Computed values

formula & space group & case & functional & result & lab value \\
\hline
ferroelectric LiTaO3 & R3c & -4.5% biaxial strain in the (0001) plane & LDA & calculated band gap 3.76 eV & unstrained LiTaO3 (R3c): band gap = 4.7 eV \\
beta-Co & - & - & PBEsol & magnetization M 1.67 μB/atom & saturation moment per atom = 1.7 μB (fcc, approximate value) \\